DFT results

crystal & symmetry & system & theory & remark & result \\
\hline
Al₂Te₅ & I4/m, tetragonal & - & PBEsol+D3(BJ) & - & hole effective mass (harmonic mean over directions) 0.264 m0 \\
Fe & - & (0001) film, about 8 Å thick, with Ni for the outermost Fe & LDA+SOC & - & magnetic moment per atom 1.4 μB/atom \\
AlGeSc & P4/nmm, tetragonal & neutral point defect V(Al), 24-atom simulation cell, with respect to the elemental phases & HSE06 & doubtful: it includes the strain energy of another functional's geometry & ΔEf 0.4 eV \\
Ge₉Si₇ & R3m, rhombohedral & neutral point defect V(Ge) (site 6 of 9), 48 atoms/cell & r2SCAN & - & average outward relaxation of the first-neighbor shell around the defect -0.608 Å; greatest distance moved by any host atom 2.294 Å \\